DFT results

EAM (force field) predicts that Ni2AgPb [P4/mmm] (remark: doubtful: it relaxed to a cell whose proportions differ from the given one's by over 8%) has a transverse speed of sound in a polycrystal of 1.537 km/s and an elastic Debye temperature of 199.8 K.
PET-OMat-S (machine-learned potential) gives Ag2 Ga2 Mg1 Y2 [P-1] (atomic ordering with P-1 symmetry) a transverse speed of sound in a polycrystal of 2.143 km/s and an elastic Debye temperature of 257.6 K.
PBEsol predicts that Mg6STe5 [P3m1] has a transverse speed of sound in a polycrystal of 1.801 km/s and an elastic Debye temperature of 191.3 K.
r2SCAN gives Nb1 Pt1 [R-3m] a transverse speed of sound in a polycrystal of 2.331 km/s and an elastic Debye temperature of 307.1 K.
PBEsol gives Ca1 Se4 Sr1 [P4/nbm] a transverse speed of sound in a polycrystal of 2.434 km/s and an elastic Debye temperature of 274.8 K.
PBEsol gives Rb2TlBr3 [Immm] a transverse speed of sound in a polycrystal of 1.264 km/s and an elastic Debye temperature of 124.8 K.
PET-OMat-S (machine-learned potential) predicts that PbCd2HgSe4 [Ama2] has a transverse speed of sound in a polycrystal of 1.075 km/s and an elastic Debye temperature of 113.6 K.
r2SCAN predicts that Ag1 Al2 Fe1 Rh4 [P4/mmm] has a transverse speed of sound in a polycrystal of 2.986 km/s and an elastic Debye temperature of 414.2 K.
r2SCAN gives Cd1 Mn2 O4 [Imma] a transverse speed of sound in a polycrystal of 2.954 km/s and an elastic Debye temperature of 434.3 K.
PET-MAD-S 1.6 (machine-learned potential) gives ZrNbCAs [P3m1] a transverse speed of sound in a polycrystal of 3.922 km/s and an elastic Debye temperature of 520.6 K.
r2SCAN gives Be2 Hg1 Te3 [Imm2] a transverse speed of sound in a polycrystal of 2.154 km/s and an elastic Debye temperature of 239.9 K.
r2SCAN predicts that Fe2 Mn2 Ni3 Pt1 [I4mm] (remark: doubtful: it relaxed to a cell whose proportions differ from the given one's by over 8%) has a transverse speed of sound in a polycrystal of 2.691 km/s and an elastic Debye temperature of 386.7 K.